Computed values

CaYPd2 [P4/mmm, No. 123] was studied in DFT-r2SCAN (remark: metallic, and in good metals electrons carry most of the heat), where its Pugh's ratio B/G equals 2.55, its longitudinal wave speed c_L equals 4.24 km/s, its transverse sound velocity equals 2.15 km/s, its v_m equals 2.41 km/s, its T_Debye equals 259 K and its minimum lattice thermal conductivity κ_min equals 0.62 W m-1 K-1.
MgZnMnF6 [P-31c, No. 163] was studied in r²SCAN+U, where its Pugh's ratio B/G equals 2.48, its longitudinal wave speed c_L equals 6.05 km/s, its transverse sound velocity equals 3.10 km/s, its v_m equals 3.47 km/s, its T_Debye equals 455 K and its minimum lattice thermal conductivity κ_min equals 1.3 W m-1 K-1.
Within r²SCAN+rVV10, CsHoS2 [R-3m, No. 166] is found to have a Pugh's ratio B/G of 1.64, a longitudinal wave speed c_L of 4.08 km/s, a transverse sound velocity of 2.37 km/s, a v_m of 2.63 km/s, a T_Debye of 257 K and a minimum lattice thermal conductivity κ_min of 0.53 W m-1 K-1.
Within DFT-r2SCAN, Er4Pt9Al24 [P-1, No. 2] (remark: metallic, and in good metals electrons carry most of the heat) is found to have a Pugh's ratio B/G of 1.57, a longitudinal wave speed c_L of 5.55 km/s, a transverse sound velocity of 3.25 km/s, a v_m of 3.61 km/s, a T_Debye of 419 K and a minimum lattice thermal conductivity κ_min of 1.0 W m-1 K-1.
ordered CoSb0.5As0.5 [Pmmn, No. 59] was studied in DFT-r2SCAN (remark: metallic, and in good metals electrons carry most of the heat), where its Pugh's ratio B/G equals 1.71, its longitudinal wave speed c_L equals 5.08 km/s, its transverse sound velocity equals 2.91 km/s, its v_m equals 3.24 km/s, its T_Debye equals 390 K and its minimum lattice thermal conductivity κ_min equals 0.99 W m-1 K-1.
Mg14CdZnO16 [P4/mmm] was studied in DFT-r2SCAN, where its Pugh's ratio B/G equals 1.39, its longitudinal wave speed c_L equals 8.82 km/s, its transverse sound velocity equals 5.34 km/s, its v_m equals 5.91 km/s, its T_Debye equals 827 K and its minimum lattice thermal conductivity κ_min equals 2.4 W m-1 K-1.
Within DFT-r2SCAN, La4Rh3 [I-43d, No. 220] (remark: metallic, and in good metals electrons carry most of the heat) is found to have a Pugh's ratio B/G of 3.51, a longitudinal wave speed c_L of 3.26 km/s, a transverse sound velocity of 1.48 km/s, a v_m of 1.67 km/s, a T_Debye of 168 K and a minimum lattice thermal conductivity κ_min of 0.39 W m-1 K-1.
Within r²SCAN+rVV10, KDyS2 [R-3m, No. 166] is found to have a Pugh's ratio B/G of 1.53, a longitudinal wave speed c_L of 4.65 km/s, a transverse sound velocity of 2.75 km/s, a v_m of 3.05 km/s, a T_Debye of 309 K and a minimum lattice thermal conductivity κ_min of 0.65 W m-1 K-1.
Within r²SCAN+U, Ca2MnTa2O8 [C2/c, No. 15] is found to have a Pugh's ratio B/G of 2.69, a longitudinal wave speed c_L of 5.28 km/s, a transverse sound velocity of 2.63 km/s, a v_m of 2.96 km/s, a T_Debye of 378 K and a minimum lattice thermal conductivity κ_min of 1.1 W m-1 K-1.
Within DFT-r2SCAN, Sr3SeO6 [R-3, No. 148] is found to have a Pugh's ratio B/G of 3.25, a longitudinal wave speed c_L of 5.57 km/s, a transverse sound velocity of 2.60 km/s, a v_m of 2.93 km/s, a T_Debye of 363 K and a minimum lattice thermal conductivity κ_min of 1.0 W m-1 K-1.
Ba3RuO6 [P2_1/c, No. 14] was studied in DFT-r2SCAN, where its Pugh's ratio B/G equals 4.99, its longitudinal wave speed c_L equals 4.49 km/s, its transverse sound velocity equals 1.78 km/s, its v_m equals 2.02 km/s, its T_Debye equals 235 K and its minimum lattice thermal conductivity κ_min equals 0.69 W m-1 K-1.
CaLaRu2Si4 [Pm, No. 6] was studied in DFT-r2SCAN (remark: metallic, and in good metals electrons carry most of the heat), where its Pugh's ratio B/G equals 1.99, its longitudinal wave speed c_L equals 6.04 km/s, its transverse sound velocity equals 3.31 km/s, its v_m equals 3.69 km/s, its T_Debye equals 415 K and its minimum lattice thermal conductivity κ_min equals 1.0 W m-1 K-1.